Simulation summary

According to r²SCAN, Ru2O3 in Cmcm, no. 63 has a D_calc of 7.930 g cm⁻³, an average distance from each atom to its closest neighbor of 2.008 Å, a length of lattice vector a of 3.305 Å, a unit-cell parameter b of 9.056 Å, a cell parameter along the c axis of 7.000 Å and a Ru-site bond distance averaged over the first neighbor shell of 2.203 Å.

At the DD-r²SCANH level, SiH3F in P21/c (+2.25% shear strain between [001] and [010]) shows a computed minimum direct band gap of 10.54 eV.

At the MS-B86bl level, Ga5N4Sb in R3m (-0.5% biaxial strain in the (0001) plane) shows a mean density of states in a window of roughly ±0.2 eV centred on EF of 0.133 states/eV per atom.

According to rigid-ion Morse (force field), CaIrO3-type Fe2O3 ((010) biaxial strain, ε = +1.2%) has a ΔE vs. the undeformed cell of 3.572 meV/atom and a half-trace of the in-plane stress tensor (compression negative) of 5.245 GPa.

At the HSE06 level, Zn3PdGa2Al3 in P-62m, no. 189 (remark: doubtful) shows a mean density of states in a window of roughly ±0.2 eV centred on EF of 0.288 states/eV per atom.

According to PBEsol, Ba4Mg4AsP3O2 in Amm2 has a volume of 22.1 Å3/atom.

At the PET-OMat-S (machine-learned potential) level, RuCu11 in C2/m, no. 12 shows a volume of 12.1 Å3/atom.

According to PBEsol, Si24H56BiI9N4 in P-1, no. 2 has a lowest q = 0 optical phonon frequency ν_opt (minus sign if imaginary) of 12.11 cm^-1.